First-principles data

Crystal, Symmetry, System, Method, Result
orthorhombic Y3GeSe2, "Immm, no. 71", (105) facet, r²SCAN, E_surf 0.76 J/m²
rhombohedral MgCN2, "R-3m, no. 166", -, derived from diffusion Monte Carlo on cohesion (with LDA's fixed nodes) and from the RPA on formation and cohesion (on r2SCAN's orbitals), RPA underbinding in the cohesive energy 0.27 eV atom⁻¹
PbSb2O6-type CaSb2O6, P-31m, -, "diffusion Monte Carlo on cohesion (with LDA's fixed nodes, against r2SCAN)", DMC correction to the cohesive energy 0.09 eV atom⁻¹
tetragonal Ti2Zn2In, "P4/m, no. 83", -, r²SCAN, formation energy per atom -0.20 eV atom⁻¹